bare In0.5Ga0.5As(110), O atom (bonded to C, and to Ga of the surface; accepting an H bond from O) of intact adsorbed hexafluoroacetylacetone (enol), coverage 0.69 per nm² by PBEsol ΔSCF on r²SCAN+rVV10 geometries (remark: its lab check passed, but had no case like this; the alloy is an ordered stand-in) => O 1s core-level binding energy (CLBE, from the surface's pre-adsorption vacuum level, aligned to one measured peak) 536.34 eV
clean (001) face of ZrO$_2$ in the monoclinic phase, surface O atom (bonded to 3 Zr; 2.6 Å below the adsorbate-free surface's top heavy atom) beside reacted MoO2Cl2 (split into ClMoO2 (on O and Zr) and Cl (on Zr)), adsorbate coverage of 0.93 per nm² by HSE06 ΔSCF on r²SCAN+rVV10 geometries (remark: its lab check passed, but had no case like this; the surface is metastable, as it has a lower form; other products may be lower) => O 1s core-level binding energy (CLBE, from the surface's pre-adsorption vacuum level, aligned to one measured peak) 535.38 eV, binding energy offset of the oxygen 1s photoemission peak from the substrate's own peak -0.30 eV
3C-SiC in F-43m, Mo on Si's site, net spin 1 μB at charge +1 and 2 μB at charge 0 by DD-r²SCAN (remark: such barriers missed their lab check, and real ones can be far lower) => classical electron trapping barrier from configuration-coordinate potential energy curves, defect charge +1 before capture 0.72 eV, activation barrier for capture of an electron at charge +1, Marcus model 0.68 eV, Marcus hole-capture barrier, q = 0 0.73 eV
reaction Si$_2$H$_6$* + I* → SiH$_3$SiH$_2$* + HI* on Si-terminated tetragonal MoSi$_2$(112) precovered with 5.6 I per nm², slab cell with a surface area of 1.24 nm² by optB88-vdW//rev-vdW-DF2 (remark: not checked against measurements; the surface itself rearranges; the layer rearranges into a higher form than its reference, and a lower one may exist; the search may have missed a lower arrangement of the layer) => ΔE$_{rxn}$ (species adsorbed separately) 0.57 eV
m-HfO$_2$(001), aminated, with bridging NH$_2$ and bridging OH densities of 3.8 and 3.8 per nm² respectively, band of the Hf-O stretch of O bonded to Hf and Mo (mixed with the antisymmetric Hf-N stretch of NH bonded to two Hf and Mo; the higher in wavenumber of 2 such; one mode per cell) at the reacting site after the step N-H* + MoO2Cl2 → N-MoO2Cl* + HCl, 1.1 nm² per periodic cell by r²SCAN+rVV10 (remark: such values missed their lab check in r2SCAN+rVV10; the product may have lower forms; less sure, as it couples to atoms that were held) => harmonic frequency 459 cm⁻¹
α-quartz SiO2 in P3221, Re on Si's site, charge 0, spin 1/2, about C2 symmetry, nucleus: O with 1 Si at 1.63 Å and 1 Re at 1.86 Å, 1.86 Å from the atom with the most spin, mean of 2 alike by HSE06 => principal component of A(¹⁷O) with the smallest absolute value 7.81 MHz, intermediate-magnitude principal value of the ¹⁷O hyperfine tensor 11.3 MHz, ¹⁷O principal hyperfine coupling constant (largest in magnitude) -17.3 MHz, core contribution to the ¹⁷O Fermi contact term 5.11 MHz
hafnium monocarbide in Fm-3m, vacancy-mediated migration of Ta, occupying the Hf lattice site, associated with a missing Hf atom by RPBE on r²SCAN geometries (remark: not checked against measurements; activation energies built on it missed their lab check) => migration barrier in all three dimensions 6.09 eV, energy of the highest solute–vacancy exchange transition state above the lowest-energy solute–vacancy pair 6.09 eV
dissociation of adsorbed SiH$_2$Cl$_2$ into adsorbed SiH$_2$Cl and Cl on the I-covered, Si-terminated TaSi$_2$(10-12) surface (6.5 I nm⁻²), slab cell with a surface area of 1.53 nm² by RPBE//rev-vdW-DF2 (remark: the surface itself rearranges; an adsorbed state may be short-lived; it may split as it lands; the layer rearranges into a higher form than its reference, and a lower one may exist; the search may have missed a lower arrangement of the layer; the reactant is unbound in this method, so this means little) => activation energy from the adsorbed reactant 3.07 eV
non-crystalline In-Ga oxide of metal composition In:Ga = 3:1, O atom (neighbours Ga at 1.91 Å (which has 4 O), Ga at 2.06 Å (5 O), In at 2.24 Å (6 O), In at 2.30 Å (5 O); 2.44 Å from the defect) at an O vacancy (charge 0; the missing O was bonded to 2 In and 1 Ga; nearest metals In at 1.9 Å, In at 2.1 Å, Ga at 2.1 Å, In at 3.4 Å and In at 3.5 Å) by HSE06 ΔSCF on r²SCAN geometries (remark: not checked against measurements; a learned potential made the glass; it may ionize in a larger cell) => O 1s core-level binding energy shift relative to the O average in the defect-free film 0.07 eV
amorphous In-Ga-Zn oxide (In:Ga:Zn = 5:1:6), O atom (of those within 4 Å) whose 1s level changes most at an O vacancy (charge +2) by r²SCAN with a full core hole (remark: such values missed their lab check; a learned potential made the glass; some sites aren't minima in HSE06; some sites include a lasting rearrangement of the glass) => O K-edge XANES centre-of-gravity shift relative to the defect-free host at the same atom, averaged over the 5 sites coordinated by 1 In, 1 Ga and 2 Zn -0.09 eV, first-moment (centroid) shift ΔE of the O K-edge absorption versus the same atom in the defect-free host, mean for the 5 sites coordinated to 1 In and 3 Zn -0.16 eV
a shorted capacitor of polar (Pca21) Hf0.5Zr0.5O2 (001) between Ti-ended TiN(111) electrodes, 8 cation planes thick, ordered alloy, rock-salt TiN strained to fit the film, abrupt single-domain model, polarization counted from cubic fluorite, with Ta in place of all the outermost cations and 1/2 O added for each outermost cation at its top interface, polarized away from the top interface by LDA on r²SCAN+rVV10 geometries (remark: not checked against measurements; the film became distorted at an interface; the reference film became distorted at an interface) => top-interface n-type SBH change from its stoichiometric value 0.36 eV
Ru substituted on the Al sublattice at the Al-terminated θ-CuAl$_2$(001) ‖ O-terminated α-quartz SiO$_2$(0001) coincidence interface, interfacial solute density of one atom per 1.08 nm², 3:5 surface cells in coincidence at 15°, SiO$_2$ side strained by 3.5% and -0.4% by PBEsol (remark: the same calculation in r2SCAN missed its lab check; an idealized interface, with no sites tried inside the SiO2; the partner has distorted; a lower, rearranged form isn't counted; may depend strongly on the coverage; the conductor would break within itself first; the fracture surfaces are metastable; the bare oxygen-rich face may have a lower form) => change in ideal work of separation per segregant atom, Rice-Wang thermodynamic model, segregant on the CuAl$_2$ fracture surface (negative if embrittling) 0.26 eV